First-principles data

When HCl-adsorbed Ge(100) (θ = 6.3 HCl/nm², clean starting surface: p(2×2), buckled dimers) (1.28 nm² surface cell) is calculated with r2SCAN+rVV10 (remark: a rebuilt layer, which a real surface needn't reach), the number of broken back bonds in the cell is 6.